First-principles data

| Compound | Symmetry | System | expt. | Functional | Remark | Result |
|---|---|---|---|---|---|---|
| HfPdCuGa | F-43m | - | - | DFT-PBEsol | - | volume 15.2 Å³ per atom |
| NbCu3 | P4/nmm, no. 129 | - | - | PET-OMat-S (machine-learned potential) | - | bulk modulus 147 GPa |
| ordered MnCd0.5Hg0.5S1.5Se0.5 | Pm, no. 6 | lattice parameters set to Zn2CdHgS3Se values | - | DFT-r2SCAN | - | net magnetic moment 1.25 μB per atom |
| MgCd5S4Se2 | Cm, no. 8 | - | - | DFT-PBEsol | - | computed band gap 1.13 eV |
| Al3InN2PAs | Pmm2, no. 25 | - | - | DFT-HSE06 | - | volume 16.4 Å³ per atom |
| NiSiGe | Pmn21 | - | - | PET-OMat-S (machine-learned potential) | - | volume 14.7 Å³ per atom |
| FePtSi2 | P4/mmm, no. 123 | - | - | DFT-HSE06 | - | net magnetic moment 0.44 μB per atom |
| stannite Cu2ZnSiTe4 | I-42m | - | - | r2SCANh | - | volume 26.5 Å³ per atom |
| Ta2PtAl3 | P6_3/mmc, no. 194 | lattice parameters set to Ta2NiAl3 values | - | r2SCAN+rVV10 | - | computed band gap 0.00 eV |
| W2Al | I4/mcm | - | - | PET-MAD-S 1.6 (machine-learned potential) | without LO-TO splitting | highest zone-center phonon frequency 553 cm⁻¹ |
| ordered CaSe0.8Te0.2 | I4/m, no. 87 | - | - | r2SCAN+D3(BJ)-ATM | - | hole mass (harmonic mean over directions) 0.416 m_e |
| Pb2SeS | C2/m | - | - | optB86b-vdW | doubtful | mean electron effective mass 0.14 electron masses |
| MnAlF5 | Immm, no. 71 | under biaxial strain of +2.4% in the (100) plane, other dimensions fixed | unstrained MnAlF5 (phase not stated): ordered moment 4.05 μB (for Mn, 1.2 K) | mTASK | - | largest spin moment on one atom 4.768 μB |
| IrN2 | P2_1/c, no. 14 | (010) in-plane biaxial strain of -1.2% | - | CHGNet 0.3.0 (machine-learned potential) | doubtful | volume 9.1 Å³ per atom |
| MgTiRhAl | F-43m, no. 216 | - | - | PBEsol+DMFT | - | largest lasting moment of a d shell in the paramagnet 0.000 μB; largest instantaneous moment of a d shell 1.663 μB |
| ordered InTe0.25Se0.5S0.25 | Cm, no. 8 | (100) in-plane biaxial strain of -1.5% | - | DFT (LDA) | - | volume 28.4 Å³ per atom |
| CsBe4P3 | P4/mmm | at 8 GPa | - | DFT-r2SCAN | - | volume 15.3 Å³ per atom |
| Hg2Pb2AsP2Sb | C2 | - | - | SCAN+rVV10 | - | volume 29.0 Å³ per atom |
| TiCuZnSn | Pmmm, no. 47 | - | - | DFT-HSE06 | - | bulk modulus 111 GPa |
| CuAgCdGeS2Te2 | C2, no. 5 | - | - | GW (G0W0 from HSE06) | - | computed smallest direct gap 0.783 eV |
| SrCaAg3In | Cm, no. 8 | - | - | GAM | - | computed band gap 0.00 eV |
| ordered MgS0.8Se0.2 | I4/mmm, no. 139 | - | - | SG4 | - | hole mass (harmonic mean over directions) 0.456 m_e |
| TaV3Pt4Al4 | P-43m, no. 215 | - | - | PET-OMat-S (machine-learned potential) | - | volume 17.5 Å³ per atom |
| Rh2FeGa | P4/mmm, no. 123 | - | - | r2SCAN+rVV10 | - | volume 13.3 Å³ per atom |